DFT results

| Formula | Symmetry | Theory | Result |
|---|---|---|---|
| PdCo8 | I4/mmm | SevenNet-0 (machine-learned potential) | min. optical phonon freq. at Γ (imag. as negative) 111.9 cm^-1 |
| Mg3ZnO2S2 | Pmm2 | LDA | calculated bandgap energy 1.7 eV |